DFT (PBE) predicts that Ni6GaBi in Pmm2 has a heat of formation of -0.05 eV/atom.

SevenNet-0 (machine-learned potential) predicts that ordered Mg3P0.5As1.5 in R-3m has a heat of formation of -0.51 eV/atom.

DFT (PBEsol) predicts that Al2BiLaO6 in R32 (remark: doubtful: it includes the strain energy of another functional's geometry) has a heat of formation of -2.86 eV/atom.

DFT (r2SCAN) predicts that GeWO5 in Amm2 (remark: doubtful: it includes the strain energy of another functional's geometry) has a heat of formation of -1.84 eV/atom.

MACE-MPA-0 (machine-learned potential) gives Ag5In3Sb4 in Pmm2 a heat of formation of 0.06 eV/atom.

DFT (PBE) gives Ge3Bi2Se3Te3 in C2/m a heat of formation of -0.11 eV/atom.

DFT (PBEsol) gives InSbO2 in R-3m a heat of formation of -0.82 eV/atom.

DFT (PBEsol) gives Mo3SiC4 in P-43m a heat of formation of 0.46 eV/atom.

PET-OMAD-S (machine-learned potential) predicts that BeSiP2 in P-6m2 (remark: doubtful: it includes the strain energy of another functional's geometry) has a heat of formation of 0.39 eV/atom.

SevenNet-l3i5+D3(BJ) (machine-learned potential) predicts that BiCuCl4 in C2/m has a heat of formation of -0.81 eV/atom.

PBE+U gives Cu3Gd3Sr4 in P63mc a heat of formation of 0.03 eV/atom.

DFT (PBEsol) predicts that Ag3Co3Sn2 in R3m (spins ferromagnetic) (remark: doubtful: it includes the strain energy of another functional's geometry) has a heat of formation of 0.25 eV/atom.